DFT results

* Zr3AlC2 MAX phase (space group P63/mmc), Sb substituting for Zr (6-fold site), 1 in 18: r2SCAN lattice constant a 3.340 Å, c lattice constant 19.92 Å, average nearest-neighbor distance at the 6-coordinate dopant site 2.416 Å, change in average atomic volume 0.192 %
* Ag7Cu2In3 (space group Pm): r2SCAN lattice constant a 4.976 Å, unit-cell edge length b 9.413 Å, c lattice constant 5.122 Å
* U-Ir-Sn compound U2Ir2Sn (space group P4/mbm, tetragonal): PBEsol lattice constant a 7.578 Å, c lattice constant 3.491 Å
* Hg2SnSiAs4 (space group I-4), Al substituting for Hg (site 2 of 2), 1 in 8: r2SCAN lattice constant a 5.993 Å, c lattice constant 11.64 Å, average nearest-neighbor distance at the 4-coordinate dopant site 2.544 Å, change in average atomic volume -0.507 %